Computed values

Compound & Symmetry & experiment & Functional & Remark & Formation energy [eV per atom] \\
\hline
PbSiC & #44 & - & vdW-DF-cx & - & 1.0 \\
Sr2ZnNBi & #11 & - & PBEsol & - & -0.7 \\
Sr2PdSn3 & #8 & - & MACE-MPA-0 (machine-learned potential) & - & -0.7 \\
ordered Ca2Mg0.5Cd0.5Pd2 & #12 & - & PET-OMAD-S (machine-learned potential) & - & -0.6 \\
NbV2N & #12 & - & PBEsol & - & -0.8 \\
MgHf2C & #160 & - & PET-MAD-S 1.6 (machine-learned potential) & - & -0.6 \\
Al3BP3As & Pmm2 & - & mBEEF & - & -0.5 \\
Hf4RhZn & P4/mmm & - & PBEsol & - & -0.4 \\
Pd5Pb & #155 & - & HSE06 & - & -0.3 \\
Ba2SrCa3Mg6 & #12 & - & optB88-vdW & doubtful: it includes the strain energy of another functional's geometry & -0.1 \\
Nb6SbAl & #200 & - & PBEsol & - & -0.3 \\
ordered In2.5Al0.5N2As & #156 & - & PBEsol & - & 0.0 \\
SrHfPd2Al & I-4m2 & - & HSE06 & - & -0.7 \\
LaPtIrGe2 & I-4m2 & - & r²SCAN & - & -0.8 \\
Na2MnSnCl6 & R3 & - & PET-OMat-S (machine-learned potential) & - & -1.5 \\
Zn7Se2Te5 & #160 & - & rVV10 & doubtful: it includes the strain energy of another functional's geometry & -0.5 \\
Na3PSe4 & #31 & - & PET-MAD-S 1.6 (machine-learned potential) & - & -0.8 \\
Ag3Co3SeS5 & #8 & - & MACE-MPA-0+D3(BJ) (machine-learned potential) & - & -0.3 \\
Mo3Zn & #223 & - & AM05 & - & 0.0 \\
Zr3Zn & Pm-3m & - & LDA & - & -0.2 \\
CoRh2Pd & #119 & - & AM05 & doubtful: it includes the strain energy of another functional's geometry & 0.1 \\
Mo3C2 & #167 & Mo3C2 (phase not stated): formation enthalpy -64 kJ/mol, or -0.133 eV/atom & BLYP & - & -0.1 \\
Sr3Hf2TiPt6 & #65 & - & AM05 & doubtful: it includes the strain energy of another functional's geometry & -0.8 \\
SnCSi6 & #25 & - & LDA & - & 0.3 \\
LaNiAgGa & #160 & - & rev-vdW-DF2 & doubtful: it includes the strain energy of another functional's geometry & -0.4 \\
Nb3Al5As & #5 & - & PET-OMat-S (machine-learned potential) & - & -0.3 \\
Zr3IrZnNiAl3 & P-6 & - & PBEsol & - & -0.7 \\
ordered MgAuAl0.25Ga0.75 & #215 & - & r²SCAN & - & -0.4 \\
Cd3PbS3Te & P3m1 & - & SCAN+rVV10 & doubtful: it includes the strain energy of another functional's geometry & -0.5 \\
BaTl2Te4 & #66 & - & PET-OMAD-S (machine-learned potential) & - & -0.5 \\
Ga3AsSb2 & P-3m1 & - & r²SCAN & - & 0.0 \\
BTaO4 & #216 & - & WC & - & -2.7 \\